bilayer of MoSiGeN4 (N-Si-N-Mo-N-Ge-N from the bottom) midway between AbBcBbA BcCaCcB and AbBcBbA CaAbAaC stacking, sites lettered from the bottom, anions in capitals
functional: r2SCAN+rVV10
remark: not checked against measurements
E_rel vs. AbBcBbA BcCaCcB stacking: 12.40 meV per unit cell
spacing of the atomic planes bounding the van der Waals gap: 3.020 Å
Δφ (electrostatic potential in vacuum, above minus below): -1062.5 mV